Simulation summary

[r2SCAN] Hf2Rh3Sn [P-3m1]: heat of formation = -0.85 eV/atom
[r2SCAN] HfTi₃Pd₁₂ [P4/mmm]: mean ε2 over 800–2500 nm (interband only, no Drude term) = 25
[r2SCAN] zirconium disilicide (ZrSi₂) [P6₂22]: mean ε2 over 800–2500 nm (interband only, no Drude term) = 26
[r2SCAN+rVV10] C₅H₄INO [P2₁/c]: average atomic basin volume of carbon from Bader analysis = 10.5 Å3, average atomic basin volume of hydrogen from Bader analysis = 5.3 Å3, average atomic basin volume of oxygen from Bader analysis = 19.2 Å3, average atomic basin volume of nitrogen from Bader analysis = 13.3 Å3, average atomic basin volume of iodine from Bader analysis = 44.4 Å3